{"formula": "MgAmSi2O6", "sg": "C2/c", "xc": "HSE06 hybrid DFT", "calculated band-gap energy [eV]": 2.0}
{"formula": "Tl4Zn3F10", "sg": "I4/mmm", "xc": "r2SCAN meta-GGA", "calculated band-gap energy [eV]": 4.2}
{"formula": "CrRbSbCl6", "sg": "C2", "xc": "HSE06 hybrid DFT", "calculated band-gap energy [eV]": 3.4}
{"formula": "Cu4ZrSe4", "sg": "I-42m", "xc": "HSE06 hybrid DFT", "calculated band-gap energy [eV]": 2.5}
{"formula": "Zn3Sr2Ge", "sg": "Pmm2", "xc": "r2SCAN meta-GGA", "calculated band-gap energy [eV]": 0.0}
{"formula": "TlMn2In2Cl7", "sg": "C2/m", "xc": "r2SCAN+U+rVV10", "calculated band-gap energy [eV]": 3.4}
{"formula": "Ag2PuBr8", "sg": "C2/m", "xc": "r2SCAN+rVV10", "calculated band-gap energy [eV]": 0.7}
{"formula": "CrCuTlS3", "sg": "P21/m", "xc": "HSE06 hybrid DFT", "calculated band-gap energy [eV]": 0.0}
{"formula": "SnK2I2Cl2", "sg": "C2/m", "xc": "HSE06 hybrid DFT", "calculated band-gap energy [eV]": 2.9}
{"formula": "SnHfMg2O6", "sg": "R3", "xc": "HSE06 hybrid DFT", "calculated band-gap energy [eV]": 5.7}
{"formula": "LaTiSiO5", "sg": "C2/c", "xc": "HSE06 hybrid DFT", "calculated band-gap energy [eV]": 3.0}
{"formula": "C8H7N5O2", "sg": "P-1", "xc": "HSE06 hybrid DFT", "calculated band-gap energy [eV]": 3.3}